DFT results

The reaction O-H* + Mo(PhEt)2 → O-Mo(PhEt)(PhEt·H)* (Mo(PhEt)2 = bis(ethylbenzene)molybdenum) at a full inhibitor layer of (dimethylamino)trimethylsilane (bound by SiMe3(NMe2) + H* → SiC3H9* + C2H7N; 2.7 per nm²), less one molecule per cell, on a-Al2O3 with a surface OH coverage of 7.2 per nm² (1.11 nm² surface unit cell, gas-phase pressure of 10 Pa) was studied in transition-state theory on r2SCAN+rVV10 (remark: not checked against measurements; one patch of a glass that a learned potential made; the slab has a lower form; with estimated vibrations), where its log10(k_rev/s⁻¹) at 250 °C equals 9.8.
Within transition-state theory on r2SCAN+rVV10, the reaction CH3S* → CH3* + S* at a full inhibitor layer of methanethiol (bound by MeSH → CH3S* + ½ H2; 6.1 per nm²) on clean (111) facet of Cu (surface cell area 1.48 nm²) (remark: this method missed its lab check on layers' densities and losses; other bonds change too; the products may lie far above their lowest places) is found to have a log10(k_rev/s⁻¹) at 250 °C of 4.2.
Within transition-state theory on optB88-vdW//r2SCAN+rVV10, the reaction Mo(NMe2)4 → C8H23MoN4* + H* (by C-H scission; Mo(NMe2)4 = tetrakis(dimethylamido)molybdenum) at a full inhibitor layer of (dimethylamino)trimethylsilane (bound by SiMe3(NMe2) → SiC5H14N* + ½ H2; 2.0 per nm²) on clean (110) facet of W (1.48 nm² surface unit cell, gas-phase pressure of 10 Pa) (remark: not checked against measurements; a product has no bond to the surface, and might desorb; an unconfirmed saddle; with estimated vibrations) is found to have a log10(k_rev/s⁻¹) at 250 °C of -4.0.
Within transition-state theory on HSE06-D3(BJ)//r2SCAN+rVV10, the reaction O-H* + Ru(acac)3 → O-Ru(acac)2* + Hacac (Ru(acac)3 = tris(acetylacetonato)ruthenium) at a full inhibitor layer of bis(dimethylamino)dimethylsilane (bound by SiMe2(NMe2)2 + H* → SiC4H12N* + C2H7N; 2.1 per nm²) on a-SiO2 with a surface OH coverage of 4.1 per nm² (1.45 nm² surface unit cell, gas-phase pressure of 10 Pa) (remark: not checked against measurements; one patch of a glass that a learned potential made; the slab has a lower form; with estimated vibrations) is found to have a log10(k_rev/s⁻¹) at 250 °C of 7.9 and a log10 of the probability of reaction per gas-surface collision at 250 °C of -33.0.
Within transition-state theory on r2SCAN+rVV10, the reaction MoO2Cl* + H2 → MoHO2* + HCl on TiN(111), with a full layer of O in the places of the next N, and H on one O in three, carrying the product of O-H* + MoO2Cl2 → O-MoO2Cl* + HCl (0.93 nm² surface unit cell, gas-phase pressure of 10 Pa) (remark: not checked against measurements; a structure isn't fully relaxed; with estimated vibrations) is found to have a log10(k_rev/s⁻¹) at 250 °C of 9.6 and a log10 of the probability of reaction per gas-surface collision at 250 °C of -18.2.
Within transition-state theory on ωB97M-V//r2SCAN+rVV10, the reaction N-H* + Ru(tmm)(CO)3 → N-Ru(CO)3(tmm·H)* (Ru(tmm)(CO)3 = tricarbonyl(trimethylenemethane)ruthenium) on a-Si3N4 slab terminated by NH2 (4.3 nm⁻²) and NH (4.3 nm⁻²) (1.16 nm² surface unit cell, gas-phase pressure of 10 Pa) (remark: r2SCAN+rVV10 missed its lab check on sticking probabilities; its edge-sharing tetrahedra may be unusually reactive; one patch of a glass that a learned potential made; the reference surface relaxed to a lower form; the saddle may be that of another motion; the slab has a lower form; with estimated vibrations) is found to have a log10(k_rev/s⁻¹) at 250 °C of 3.5.
The reaction [C6H13S]* + Hf(NMe2)4 → NMe2* + [C6H13S]Hf(NMe2)3 (Hf(NMe2)4 = tetrakis(dimethylamido)hafnium) at a full inhibitor layer of hexanethiol (bound by HexSH + OH* → C6H13S* + H2O; 4.2 per nm²), less one molecule per cell, on a-HfO2 with a surface OH coverage of 6.7 per nm² (1.19 nm² surface unit cell, gas-phase pressure of 10 Pa) was studied in transition-state theory on optB88-vdW//r2SCAN+rVV10 (remark: not checked against measurements; from a constrained structure, not a true saddle; in the adsorbed product the ligand only bridges to the surface; one patch of a glass that a learned potential made; the constraint may raise the top; with estimated vibrations), where its log10(k_rev/s⁻¹) at 250 °C equals 10.1.
Within transition-state theory on rev-vdW-DF2//r2SCAN+rVV10, the reaction HfCp(NMe2)3 → C11H22HfN3* + H* (by C-H scission; HfCp(NMe2)3 = (cyclopentadienyl)tris(dimethylamido)hafnium) at a full inhibitor layer of 3-hexyne (bound by hexyne → C6H9* + ½ H2; 3.2 per nm²) on clean (0001) facet of Ru (1.57 nm² surface unit cell, gas-phase pressure of 10 Pa) (remark: not checked against measurements; a product has no bond to the surface, and might desorb; with estimated vibrations) is found to have a log10(k_rev/s⁻¹) at 250 °C of 5.8.
Within transition-state theory on rev-vdW-DF2//r2SCAN+rVV10, the reaction MoO2Cl2 → MoOCl2* + O* at a full inhibitor layer of HCOOH (bound by HCOOH → CHO2* + ½ H2; 7.2 per nm²) on clean (110) facet of Mo (1.54 nm² surface unit cell, gas-phase pressure of 10 Pa) (remark: not checked against measurements; from a constrained structure, not a true saddle; with estimated vibrations) is found to have a log10(k_rev/s⁻¹) at 400 °C of 10.4.
The reaction O-H* + Hf(NMe2)4 → O-Hf(NMe2)3* + HNMe2 (Hf(NMe2)4 = tetrakis(dimethylamido)hafnium) on monoclinic ZrO2(-111), hydroxylated (4.5 bridging OH per nm²) (1.33 nm² surface unit cell, gas-phase pressure of 10 Pa) was studied in transition-state theory on ωB97M-V//r2SCAN+rVV10 (remark: r2SCAN+rVV10 missed its lab check on sticking probabilities), where its log10(k_rev/s⁻¹) at 250 °C equals 5.8 and its log10 of the probability of reaction per gas-surface collision at 250 °C equals 0.0.
The reaction C6H6N* + H2 → aniline + H* at a full inhibitor layer of aniline (bound by aniline + OH* → C6H6N* + H2O; 3.6 per nm²) on wurtzite CoO(0001) with 5.7 bridging OH per nm² (a model of cobalt's native oxide) (1.40 nm² cell, gas at 10 Pa) was studied in transition-state theory on rev-vdW-DF2//r2SCAN+rVV10 (remark: r2SCAN+rVV10 missed its lab check on layers' densities and losses; the reference surface relaxed to a lower form; the surface rearranged as it relaxed; this method nearly closes the oxide's gap), where its log10(k_rev/s⁻¹) at 250 °C equals 9.9 and its log10 of the probability of reaction per gas-surface collision at 250 °C equals -6.5.
Within transition-state theory on optB88-vdW//r2SCAN+rVV10, the reaction O-H* + Ru(cymene)(chd) → O-Ru(chd)(cymene·H)* (Ru(cymene)(chd) = (1,3-cyclohexadiene)(p-cymene)ruthenium) on amorphous WO3, OH coverage 4.1 nm⁻² (native WOx model) (1.46 nm² surface unit cell, gas-phase pressure of 10 Pa) (remark: r2SCAN+rVV10 missed its lab check on sticking probabilities; a lower path may exist; one patch of a glass that a learned potential made) is found to have a log10(k_rev/s⁻¹) at 250 °C of -2.1.
Within transition-state theory on HSE06-D3(BJ)//r2SCAN+rVV10, the reaction [C6H6N]* + MoCl5 → Cl* + [C6H6N]MoCl4 at a full inhibitor layer of aniline (bound by aniline + OH* → C6H6N* + H2O; 2.7 per nm²), less one molecule per cell, on a-TiO2 with a surface OH coverage of 4.1 per nm² (1.46 nm² surface unit cell, gas-phase pressure of 10 Pa) (remark: not checked against measurements; from a constrained structure, not a true saddle; in the adsorbed product the ligand only bridges to the surface; one patch of a glass that a learned potential made; the products lie above the transition state; with estimated vibrations) is found to have a log10(k_rev/s⁻¹) at 400 °C of 12.0.
The reaction MoO2Cl2 → MoO2Cl* + Cl* on bare tetragonal W2N(001), of the β-Mo2N type (1.46 nm² cell, gas at 10 Pa) was studied in transition-state theory on rev-vdW-DF2//r2SCAN+rVV10 (remark: this method missed its lab check on sticking probabilities; a lower path may exist; its electronic state is in doubt; the product is barely a minimum; the slab has a lower form), where its log10(k_rev/s⁻¹) at 250 °C equals 12.1.
The reaction MoO2Cl2 → MoO2Cl* + Cl* on bare Ir(111) (1.02 nm² cell, gas at 10 Pa) was studied in transition-state theory on optB88-vdW//r2SCAN+rVV10 (remark: r2SCAN+rVV10 missed its lab check on sticking probabilities; a higher saddle may lie on the way), where its log10(k_rev/s⁻¹) at 250 °C equals 11.5.
Within transition-state theory on rev-vdW-DF2//r2SCAN+rVV10, the reaction [C2H3O2]* + Ru(tmm)(CO)3 → [C2H3O2]Ru(tmm)(CO)2* + CO (Ru(tmm)(CO)3 = tricarbonyl(trimethylenemethane)ruthenium) at a full inhibitor layer of acetic acid (bound by AcOH → C2H3O2* + H*; 3.2 per nm²), less one molecule per cell, on bare C54-TiSi2(001) (1.57 nm² cell, gas at 10 Pa) (remark: not checked against measurements; an unconfirmed saddle; the slab has a lower form; with estimated vibrations) is found to have a log10(k_rev/s⁻¹) at 250 °C of 12.4 and a log10 of the probability of reaction per gas-surface collision at 250 °C of -12.9.